Within PBE+D3(BJ), Al4Se3Te3 (space group P2/m) is found to have a volume of 24.0 Å³/atom. hexagonal Ni2Ge (dinickel germanide) (space group P63/mmc, #194) (+2% (0001) biaxial strain, out-of-plane dimension fixed) was studied in BLYP, where its density of states within about 0.2 eV of the Fermi level equals 0.711 states/eV per atom, its energy relative to the unstrained cell equals 10.84 meV/atom and its mean in-plane stress, positive in tension equals 6.517 GPa. Within PBE, tetragonal europium ruthenium gallium arsenide EuRu2GaAs (space group I4mm, #107) (+1.5% (001) biaxial strain, out-of-plane dimension fixed) (remark: doubtful) is found to have a density of states within about 0.2 eV of the Fermi level of 1.162 states/eV per atom and a spin polarisation near the Fermi level of 58.25 %. Ga2AlN3 (space group Cm) (-1.5% biaxial strain in the (001) plane) was studied in MACE-MPA-0 (machine-learned potential), where its volume equals 11.1 Å³/atom. Within revPBE+D3(BJ), hexagonal close-packed aluminium (initially HCP) is found to have a bulk modulus of 91 GPa. Experimentally, Al (phase not stated) has a bulk modulus of 76.4 GPa (298 K, cubic, from single-crystal elastic constants). Within PBE+D3(BJ), CdMg3Te4 (space group Cm) is found to have a mean electron mass of 0.15 m_e. Within PET-OMat-S (machine-learned potential), trigonal CuGaS2 (copper thiogallate) (space group P3m1, #156) (+2% (0001) biaxial strain) is found to have an energy relative to the unstrained cell of 7.003 meV/atom and a mean in-plane stress, positive in tension of 2.770 GPa. Within AM05, GaAlN2 (space group P3m1) is found to have a hole mass (harmonic mean over directions) of 0.597 m_e.